HfZrO4 in Pc, Sr on Hf's site next to W on Hf's site, polar orthorhombic phase, Hf and Zr in alternate (001) planes, charge +1, spin 1/2, about C1 symmetry, nucleus: Zr with 7 O at 2.02 to 2.33 Å, 2.1 Å from the atom with the most spin | DFT-HSE06 (remark: this charge is never the stable one; the isotropic part is numerically unsure by about 3 MHz; the isotropic part lacks core polarization) | a_iso(⁹¹Zr): 15.1 MHz
monoclinic ZrO2, complex formed by a substitutional nitrogen impurity at the oxygen site and a substitutional lanthanum impurity at the zirconium site, charge +1, spin 1/2, on the O site with 3 Zr at a mean 2.09 Å, about C1 symmetry, nucleus: Zr with 7 O at 2.04 to 2.31 Å, 3.15 Å from the atom with the most spin | r2SCAN on HSE06 geometries (remark: the isotropic part is numerically unsure by about 3 MHz; the isotropic part lacks core polarization; in a test radical the isotropic part was over 25% off the all-electron value) | a_iso(⁹¹Zr): -15.4 MHz
zircon-type ZrSiO4, complex formed by a substitutional nitrogen impurity at the oxygen site and a substitutional aluminum impurity at the silicon site, charge +3, spin 1/2, about C1 symmetry, nucleus: Zr with 8 O at 2.08 to 2.65 Å, 3.44 Å from the atom with the most spin | PBEsol on HSE06 geometries (remark: the isotropic part is numerically unsure by about 3 MHz; the isotropic part lacks core polarization) | a_iso(⁹¹Zr): -5.46 MHz